At the r2SCAN+rVV10 level, CsAs4O6Br (space group P6/mmm, #191) shows a magnitude of C_Q(As) of 187 MHz, a highest ν_NQR(As) of 93.6 MHz, an electric field gradient V_zz at O of 10.3 ×10²¹ V/m², an O quadrupolar asymmetry parameter η_Q of 0.88, a magnitude of C_Q(O) of 6.36 MHz and a highest ν_NQR(O) of 1.72 MHz.
According to DFT-r2SCAN, AlNbO4 (space group Pbcn) has an electron DOS effective mass of 2.7 mₑ, an effective density of states at the conduction band edge at 300 K of 1.1e+20 cm^-3, an E_CB2 − E_CB1 of 0.00 eV, a hole mass of 1.8 mₑ, a m*_DOS,h of 2.9 mₑ and an effective DOS N_v (T = 300 K) of 1.2e+20 cm^-3.